* trigonal C2 Ga2 Th1 (space group P-3m1, trigonal): vdW-DF3-opt2 net magnetic moment 0.00 μB per atom
* HgHfF6 (space group I4/m), gap: own, wavelength: 589, thickness: 500: r2SCAN calculated height of the onset of absorption above the band gap 0.59 eV, calculated Kane energy of the transition across the least direct gap 0.13 eV, spread of the onset of absorption between polarisations 0.04 eV, absorption coefficient at 589 nm 0.00 per μm, limiting solar efficiency of a film 500 nm thick 0.0 %, refractive index at 589 nm 1.53
* Na2Li2CaP2 (space group R-3m): r2SCAN formation energy -0.82 eV per atom
* orthorhombic As1 Li1 O4 Rb2 (space group Cmc21, orthorhombic): r2SCAN net magnetic moment 0.00 μB per atom